Calculated properties

At the r2SCAN-L level, N1 Sn2 Y4 (space group I4/mmm, No. 139) (lattice parameters set to Y4Ge2N values) shows a density of states N(E) averaged over approximately EF ± 0.2 eV of 0.732 states/eV per atom. At the HSE03+SOC level, Cu1 Ga4 In1 Y1 (space group P4/mmm, No. 123) (remark: doubtful: differences from other cells or methods may come from unequal k-meshes, smearings or other settings) shows a density of states N(E) averaged over approximately EF ± 0.2 eV of 0.342 states/eV per atom. According to PBEsol, Fe1 Nb2 V3 (space group R-3m, No. 166) (-3% isotropic strain within the (0001) plane) has a density of states N(E) averaged over approximately EF ± 0.2 eV of 0.966 states/eV per atom, an E(ε) − E(0) of 23.30 meV atom⁻¹ and an average in-plane stress (tensile positive) of -8.891 GPa. At the PBEsol+D3(BJ) level, P3 Sn1 (space group R-3m, No. 166) shows a density of states N(E) averaged over approximately EF ± 0.2 eV of 0.224 states/eV per atom. According to LDA, Cd2 Mg3 Rh1 (space group P4/mmm, No. 123) (lattice parameters set to Mg3RhAg2 values) has a density of states N(E) averaged over approximately EF ± 0.2 eV of 0.293 states/eV per atom. At the r2SCAN+SOC level, Ga1 Hf1 Ir2 (space group I4/mmm, No. 139) shows a density of states N(E) averaged over approximately EF ± 0.2 eV of 0.221 states/eV per atom and a Fermi-surface average of vF of 8.676 10⁵ m/s. At the HSE06 level, Al3 Cu2 (space group P-3m1, No. 164) shows a density of states N(E) averaged over approximately EF ± 0.2 eV of 0.206 states/eV per atom. At the r2SCAN level, In3 Sb1 Te2 (space group Immm, No. 71) (at a pressure of 1.5 GPa) shows a density of states N(E) averaged over approximately EF ± 0.2 eV of 0.268 states/eV per atom. At the LDA level, Cu1 Mo1 Pt1 (space group P-6m2, No. 187) shows a density of states N(E) averaged over approximately EF ± 0.2 eV of 0.453 states/eV per atom and a Fermi-surface average of vF of 4.879 10⁵ m/s. According to BEEF-vdW, Ag1 La1 Sb2 (space group P4/nmm, No. 129) has a density of states N(E) averaged over approximately EF ± 0.2 eV of 0.291 states/eV per atom. According to HSEsol, Fe1 Pd1 Pt1 Ta1 (space group I-4m2, No. 119) (-2% isotropic strain within the (001) plane) has a density of states N(E) averaged over approximately EF ± 0.2 eV of 0.336 states/eV per atom, a spin polarization near the Fermi level of -31.61 %, a maximum local spin moment of 2.846 μ_B, an E(ε) − E(0) of 13.73 meV atom⁻¹ and an average in-plane stress (tensile positive) of -7.853 GPa. According to AM05, Ca1 Sc1 Zn4 (space group F-43m, No. 216) (lattice parameters set to CaYZn4 values) has a density of states N(E) averaged over approximately EF ± 0.2 eV of 0.531 states/eV per atom. According to PBEsol+SOC, Cu2 In1 Rh1 (space group P4/mmm, No. 123) has a density of states N(E) averaged over approximately EF ± 0.2 eV of 0.249 states/eV per atom. According to PBEsol, Al1 Ir1 Mo1 (space group Imma, No. 74) has a density of states N(E) averaged over approximately EF ± 0.2 eV of 0.699 states/eV per atom, a directionally averaged bare plasma frequency of 4.495 eV and a directionally averaged resistivity–mean free path product of 10.58 10⁻¹⁶ Ω m². At the WC level, Al1 Ir1 Ru1 Ta1 (space group Pmmm, No. 47) (lattice parameters set to TaRuIrCo values) shows a density of states N(E) averaged over approximately EF ± 0.2 eV of 0.756 states/eV per atom and a Fermi-surface average of vF of 4.119 10⁵ m/s. According to SOGGA, VNbMo6 (space group Amm2) has a density of states N(E) averaged over approximately EF ± 0.2 eV of 0.518 states/eV per atom. At the mBEEF level, Nb1 Ni1 (space group P4/mmm, No. 123) (lattice parameters set to NbPt values) shows a density of states N(E) averaged over approximately EF ± 0.2 eV of 0.808 states/eV per atom, a Fermi-surface average of vF of 5.007 10⁵ m/s, a spin polarization near the Fermi level of -0.85 % and a maximum local spin moment of 0.383 μ_B. At the PBEsol level, Fe2 Ge4 Ir1 Ru1 Sr2 (space group C222, No. 21) shows a density of states N(E) averaged over approximately EF ± 0.2 eV of 0.798 states/eV per atom, a spin polarization near the Fermi level of -56.40 % and a maximum local spin moment of 1.314 μ_B. At the r2SCAN level, P1 Pt5 Si1 (space group P4/mmm, No. 123) shows a density of states N(E) averaged over approximately EF ± 0.2 eV of 0.388 states/eV per atom. At the HSEsol level, Ti1 V4 W1 (space group F-43m, No. 216) (remark: doubtful: the cell's symmetry or starting geometry may have kept it from a lower structure) shows a density of states N(E) averaged over approximately EF ± 0.2 eV of 1.237 states/eV per atom. According to PBEsol, Zr2N (space group I41/amd) (+4.5% biaxial strain in the (001) plane, other dimensions held) has a density of states N(E) averaged over approximately EF ± 0.2 eV of 0.501 states/eV per atom, an E(ε) − E(0) of 79.33 meV atom⁻¹ and an average in-plane stress (tensile positive) of 15.58 GPa. At the MS-PBEl level, Ge3 Si1 Sr1 (space group I4mm, No. 107) shows a density of states N(E) averaged over approximately EF ± 0.2 eV of 0.393 states/eV per atom. According to LDA, Al2 Au5 Zn1 (space group Cmmm, No. 65) has a density of states N(E) averaged over approximately EF ± 0.2 eV of 0.205 states/eV per atom. According to r2SCAN, Cu2 Ge1 La2 Sn1 (space group P-6m2, No. 187) has a density of states N(E) averaged over approximately EF ± 0.2 eV of 0.406 states/eV per atom, a directionally averaged bare plasma frequency of 2.021 eV, an unscreened plasma energy in the basal plane of 2.406 eV, an intraband plasma frequency ωp (E ∥ c) of 0.826 eV, a directionally averaged resistivity–mean free path product of 58.38 10⁻¹⁶ Ω m² and a ρλ figure of merit for basal-plane transport of 43.30 10⁻¹⁶ Ω m².